crystal	system	functional	remark	infrared intensity (per cell, field normal to the surface) [km/mol]
α-cristobalite SiO2(101) slab bearing 4.9 single silanols (≡Si-OH) per square nanometer of surface	band of the bend of CH bonded to two C and Ru (mixed with the C-C stretch of CH bonded to two C and Ru; the 2nd highest in wavenumber of 3 such; 3 modes per cell) at the reacting site before the step O-Ru(EtCp)* + N2H4 → O-Ru(NHNH2)* + EtCpH (earlier: Ru(EtCp)(dmpd) binds at O-H and loses dmpd as Hdmpd; dmpd = 2,4-dimethylpentadienyl), 1.6 nm² cell	PBEsol	not checked against measurements; another conformer than in r2SCAN+rVV10	82